When an ordered monolayer of the thiol C12H10S (R-SH → RS* + H*, R = biphenyl-4-yl, H* on a surface anion) on bare wurtzite ZnO(10-10) (2.39 molecules per nm², 2 per cell) is calculated with BEEF-vdW on rev-vdW-DF2 geometries (remark: not checked against measurements), the monolayer formation energy per molecule from the uncoated substrate and the vapor (negative values favorable) is -2.11 eV.